- adsorbed atomic N on Co/Si-terminated, (100)-oriented CoSi predosed with Si to a coverage of 15.4 × 10¹⁴ adatoms/cm², supercell area of 1.17 nm²: r2SCAN+rVV10//rev-vdW-DF2 (remark: the same calculation in rev-vdW-DF2 missed its lab check on clean surfaces; the surface itself rearranges; the slab's lower magnetic state isn't used) formation energy (against NH3(g) and H2(g)) -0.63 eV
- reaction Ru(dmbd)(CO)3* → Ru(CH3C(CH)C(CH2)CH3)(CO)3* + H* on Ru(10-15), dmbd: 2,3-dimethylbutadiene: RPBE//rev-vdW-DF2 (remark: it probably has a faster way to split) activation barrier from the adsorbed reactant 1.46 eV, energy of the transition state relative to the gas-phase reactant 0.07 eV
- surface reaction CH$_2$NH$_2$_ads → CHNH$_2$_ads + H_ads on TiN(100), N/Ti termination: harmonic transition-state theory on rev-vdW-DF2 (remark: this method missed its lab check on barriers) log10 of the forward rate constant in s⁻¹ (200 °C) -2.8, log10 of the forward rate constant in s⁻¹ (300 °C) 0.0, log10 of the forward rate constant in s⁻¹ (400 °C) 2.0, log10 of the backward rate constant in s⁻¹ (300 °C, per site at unit coverages) 10.4
- Sc(N(CH3)2)3 adsorbed on Al/Sc-terminated Al3Sc(111): optB88-vdW//rev-vdW-DF2 (remark: the same calculation in rev-vdW-DF2 missed its lab check) adsorption energy (negative if bound) -2.93 eV, formation energy (against Sc(s), CH4(g), NH3(g) and H2(g)) 1.61 eV